Co$_3$Ni (Pm$\bar{3}$m, No. 221), 4.5 GPa by r2SCAN -> total magnetic moment per atom 1.56 Bohr magnetons per atom